First-principles data

1. trigonal MnCrHfO<sub>7</sub> (P-3, #147): r²SCAN+U+rVV10 (remark: the magnetic order is undecided) largest atomic moment 2.61 μB, magnetisation 0.29 T, lead of parallel spins over the best other order 0.0 meV per magnetic atom